At the ωB97M-V//ωB97X-D3(BJ) level, Br⁻ formation from gas-phase PtBr by electron attachment with loss of atomic Pt (remark: not checked against measurements; a ground state's spin is unsure) shows a reaction threshold energy from thermochemistry at 0 K of -0.34 eV.
At the transition-state theory on rev-vdW-DF2//r²SCAN+rVV10 level, the reaction Mo(CO)6 → Mo(CO)5* + CO at a full inhibitor layer of butyl(dimethylamino)dimethylsilane (bound by SiMe2(nBu)(NMe2) + H* → SiC6H15* + C2H7N; 2.1 per nm²), less one molecule per cell, on OH-terminated amorphous SiO₂ (4.1 OH nm⁻²) (1.45 nm² slab cell, gas phase at 10 Pa) (remark: not checked against measurements; one patch of a glass that a learned potential made; the slab has a lower form; with estimated vibrations) shows a base-10 logarithm of the per-site net rate in s⁻¹ at 150 °C, assuming no competing reactions of -12.2, a base-10 logarithm of the per-site net rate in s⁻¹ at 250 °C, assuming no competing reactions of -9.9 and a base-10 logarithm of the per-site net rate in s⁻¹ at 350 °C, assuming no competing reactions of -8.3.
According to PBEsol, t-HfO₂:Mg (P42/nmc) with 3.12% Mg on the cation sublattice and 1.56% charge-compensating V_O on the O sublattice (Hf₃₁MgO₆₃ SQS supercell, one configuration, matched to the polar phase's (111) plane at +3% biaxial strain, own lowest-energy orientation) (remark: the same calculation in r2SCAN+rVV10 missed its lab check; the tetragonal cell is distorted, and is tetragonal only on average) has a mean static dielectric constant at fixed strain of 41.0, a static permittivity normal to the film at fixed strain, with its fourfold axis at about 55° to the film's normal of 24.4, a lowest principal clamped static permittivity ε^S of 18.1, an intermediate principal low-frequency dielectric constant at constant strain, ionic plus electronic of 25.7 and a maximum principal static dielectric constant, strain-clamped of 79.1.
According to B3LYP-D4/C-PCM, the first transition state in the aqueous cleavage of the Si-Si bond of Si(OH)2F-SiH3 (a cluster model of silicon) by HF2⁻ (3 further explicit waters, etchant at 1 mol/L, associative path; at this point: Si-F forms) has a silicon–silicon separation along the bond to the leaving group of 2.332 Å, a magnitude of the imaginary vibrational frequency of 114 cm^-1, an interatomic distance r(Si-F) for the developing bond of 2.345 Å and an angle of the bond being formed to the leaving-group bond of 76 °.
At the optB88-vdW//rev-vdW-DF2 level, the loss of one H atom from adsorbed H₂O to the Mo(110) surface, leaving OH* and H* (remark: the same calculation in rev-vdW-DF2 missed its lab check) shows an intrinsic activation energy of the surface step, from the adsorbed reactant of 0.40 eV and an energy of the activated complex relative to the reactant in the gas phase of -0.28 eV.
According to r²SCAN+rVV10, a B atom (bonded to 3 F, and to O of the surface) of intact adsorbed BF3 on pristine am-InGaZnO₄ surface (θ = 0.86 nm⁻²) (remark: one small patch, and a learned potential made the glass) has a distance from B to its nearest bonded F neighbour of 1.34 Å, a d_max(B–F) of 1.54 Å, a B–O bond length to the surface of 1.49 Å and a vertical distance above the highest heavy atom of the adsorbate-free surface of 0.7 Å.
According to PBEsol on rescaled r²SCAN geometries, a free-standing 3.98 nm thick (110) film of Ta (Im-3m) (at 300 K, for charge transport in the [001] direction in a slab of 17 atomic planes) (remark: not checked against measurements) has a ballistic Landauer conductance per width of 88.2 G₀/nm, an area-specific ballistic conductance G_bal/A of 1.73 ×10¹⁵ S/m², a specific ballistic conductance (G/A) divided by its bulk value of 0.936 and an electrical conductivity normalized to the bulk value for the same constant relaxation time of 0.864.
At the rev-vdW-DF2 level, bond cleavage in SiH₂Cl₂* giving SiHCl₂* + H* on Si-terminated C54-TiSi₂(111) after preadsorption of 8.8 Br atoms nm⁻² (surface cell area 1.36 nm²) (remark: not checked against measurements; the surface itself rearranges; the layer rearranges into a lower form than its reference; the layer rearranges into a higher form than its reference, and a lower one may exist; an adsorbed state may be short-lived; the layer has a lower arrangement that the search missed; the search may have missed a lower arrangement of the layer; may include a further rebuilding of the surface; the layer is metastable) shows a reaction energy for separately adsorbed reactants and products of 0.34 eV.